* SiO2 in P41212, α-cristobalite structure, in shear on (001) along [010], other stresses relaxed: r2SCAN meta-GGA (remark: past the peak, where the crystal may have given way) distance between the Si-O neighbours that the load stretches most (at 7% shear strain) 1.613 Å